ordered Ga1.5Al0.5O3 [R-3, no. 148] / r²SCAN / Fröhlich effective mass for holes: 2.6 m_e / electron Fröhlich mass: 0.30 m_e